Calculated properties

NbCrI$_6$ (space group Cm, No. 8); r²SCAN+U+rVV10; mean Bader basin volume (Cr): 12.1 Å³; mean Bader basin volume (Nb): 15.4 Å³; mean Bader basin volume (I): 43.9 Å³